compound  space group  functional  result
hexagonal Fe2Cu3Ge  P63/mmc  r²SCAN  magnetic moment 0.94 μB per atom
trigonal ordered WPtSe2.5Te1.5  P3m1  rVV10  enthalpy of formation -0.11 eV/atom